First-principles data

Task: estimate the r²SCAN result for interstitial B (Bᵢ) diffusion in hafnium zirconate (No. 7) (an ordered alloy, path: the lowest for long-range travel along one line, charge +3) (remark: a rival form or path lies close; not checked against measurements).
Answer: volume of migration, defined as +∂Em/∂p -1.3 Å³, biaxial strain sensitivity of the activation energy for migration, (001) plane, tension positive -15 meV/% and dE_m/dε (uniaxial stress ∥ [100], tensile ε > 0) 0 meV/%

Task: estimate the r²SCAN result for interstitial Mn (Mnᵢ) diffusion in diamond-cubic germanium (No. 227) (path: the lowest for long-range travel, charge +2) (remark: this method missed its lab check).
Answer: volume of migration, defined as +∂Em/∂p 4.9 Å³, biaxial strain sensitivity of the activation energy for migration, (001) plane, tension positive -28 meV/%, minimum strain derivative of the migration barrier over orientations, uniaxial stress along [110] (tensile strain positive) -17 meV/% and highest change in migration barrier per unit tensile strain over all orientations, uniaxial stress along [110] -11 meV/%

Task: estimate the HSE result for vacancy-mediated F diffusion on the O sublattice in m-hafnium(IV) oxide (path: the lowest for long-range travel within one plane, charge +1) (remark: a rival form or path lies close; not checked against measurements).
Answer: volume of migration, defined as +∂Em/∂p -0.7 Å³, biaxial strain sensitivity of the activation energy for migration, (001) plane, tension positive 8 meV/% and dE_m/dε (uniaxial stress ∥ [100], tensile ε > 0) -15 meV/%

Task: estimate the DD-r²SCAN result for vacancy-mediated Te diffusion on the Si sublattice in 4H-carborundum (path: the lowest for long-range travel within one plane, charge +1) (remark: a rival form or path lies close; not checked against measurements).
Answer: volume of migration, defined as +∂Em/∂p 12.1 Å³

Q: What does HSE give for interstitial Au (Auᵢ) diffusion in indium gallium zinc oxide (No. 10) (with its cations ordered, path: the lowest for long-range travel along one line, charge +1) (remark: depends on the cell's size; a rival form or path lies close; not checked against measurements)?
A: The volume of migration, defined as +∂Em/∂p is -5.1 Å³, the biaxial strain sensitivity of the activation energy for migration, (001) plane, tension positive is 116 meV/% and the dE_m/dε (uniaxial stress ∥ [100], tensile ε > 0) is 99 meV/%.

Q: What does r²SCAN give for vacancy-mediated Ni diffusion on the Mo sublattice in bcc molybdenum (path: the lowest for long-range travel) (remark: the same calculation in PBEsol missed its lab check)?
A: The volume of migration, defined as +∂Em/∂p is -0.4 Å³, the strain derivative of the migration barrier for biaxial strain in the (110) plane (tensile positive), minimum over orientations is -44 meV/%, the maximum ∂Em/∂ε_biax over orientations, (110) plane, tensile strain positive is 44 meV/%, the minimum strain derivative of the migration barrier over orientations, uniaxial stress along [100] (tensile strain positive) is -17 meV/% and the highest change in migration barrier per unit tensile strain over all orientations, uniaxial stress along [100] is 14 meV/%.

Task: estimate the HSE result for interstitial Li (Liᵢ) diffusion in wurtzite zinc monoxide (path: the lowest for long-range travel along one line, charge +1) (remark: a rival form or path lies close; not checked against measurements).
Answer: volume of migration, defined as +∂Em/∂p 0.9 Å³, biaxial strain sensitivity of the activation energy for migration, (001) plane, tension positive -54 meV/% and dE_m/dε (uniaxial stress ∥ [100], tensile ε > 0) -15 meV/%

Q: What does HSE give for Cl migration by the vacancy mechanism in monoclinic ZrO2 (P21/c) (path: the lowest for long-range travel within one plane, on O's site, paired with a vacancy of O, charge +3) (remark: a rival form or path lies close; not checked against measurements)?
A: The volume of migration, defined as +∂Em/∂p is -4.0 Å³, the biaxial strain sensitivity of the activation energy for migration, (001) plane, tension positive is -109 meV/% and the dE_m/dε (uniaxial stress ∥ [100], tensile ε > 0) is 54 meV/%.

Q: What does r²SCAN give for Bi migration by the vacancy mechanism in diamond cubic Si (Fd-3m) (path: the lowest for long-range travel, on Si's site, paired with a vacancy of Si, charge -1) (remark: a change of spin could lower the barrier; this method missed its lab check)?
A: The volume of migration, defined as +∂Em/∂p is -10.3 Å³, the strain derivative of the migration barrier for biaxial strain in the (001) plane (tensile positive), minimum over orientations is 43 meV/%, the maximum ∂Em/∂ε_biax over orientations, (001) plane, tensile strain positive is 146 meV/%, the minimum strain derivative of the migration barrier over orientations, uniaxial stress along [110] (tensile strain positive) is -31 meV/% and the highest change in migration barrier per unit tensile strain over all orientations, uniaxial stress along [110] is 89 meV/%.

Q: What does r²SCAN give for Hf migration by the interstitial mechanism in C (Fd-3m) (path: the lowest for long-range travel, charge 0) (remark: a rival form or path lies close; this method missed its lab check)?
A: The volume of migration, defined as +∂Em/∂p is 1.5 Å³, the strain derivative of the migration barrier for biaxial strain in the (001) plane (tensile positive), minimum over orientations is -103 meV/%, the maximum ∂Em/∂ε_biax over orientations, (001) plane, tensile strain positive is -17 meV/%, the minimum strain derivative of the migration barrier over orientations, uniaxial stress along [110] (tensile strain positive) is -473 meV/% and the highest change in migration barrier per unit tensile strain over all orientations, uniaxial stress along [110] is 456 meV/%.

Task: estimate the r²SCAN result for vacancy-mediated Sn diffusion on the Ga sublattice in α-gallium mononitride (path: the lowest for long-range travel within one plane, charge -2) (remark: a rival form or path lies close; not checked against measurements).
Answer: volume of migration, defined as +∂Em/∂p 1.2 Å³, biaxial strain sensitivity of the activation energy for migration, (001) plane, tension positive -34 meV/%, minimum strain derivative of the migration barrier over orientations, uniaxial stress along [100] (tensile strain positive) -34 meV/% and highest change in migration barrier per unit tensile strain over all orientations, uniaxial stress along [100] 2 meV/%